When Cd4BeIn2Te8 (space group I-4m2) (temperature: 300, bands: hse06, carriers: electrons, doping: 19) is calculated with AMSET without the carriers' screening of phonons (r²SCAN's bands fitted to HSE06's, with spin-orbit coupling), the mobility of electrons at 300 K by AMSET is 203 cm²/(V s), the mobility of electrons at 300 K by AMSET along the second-best axis is 222 cm²/(V s), the share of polar phonons in the pure crystal's scattering of electrons at 300 K is 99 %, the rate at which polar phonons scatter electrons in the pure crystal at 300 K is 43.3 per ps, the mobility with 10¹⁹ electrons per cm³ at 300 K by AMSET is 144 cm²/(V s) and the conductivity with 10¹⁹ electrons per cm³ at 300 K by AMSET is 230 S/cm.
We ran HSE06 on Sr2Zr7O16 (space group R-3) and found that its theoretical band gap is 5.68 eV.